DFT results

DD-RSH-CAM run on orthorhombic antimony triselenide, C replacing Se, on the 4c site with 3 Sb neighbours at a mean 2.87 Å finished: nearest-neighbor C-Se distance (charge state +4) = 1.82 Å, magnitude of the C displacement from its lattice site for defect charge +4 = 3.22 Å, nearest-neighbor C-Se distance (charge state +2) = 1.80 Å, magnitude of the C displacement from its lattice site for defect charge +2 = 0.48 Å, nearest-neighbor C-Sb distance (charge state -2) = 2.10 Å, magnitude of the C displacement from its lattice site for defect charge -2 = 0.69 Å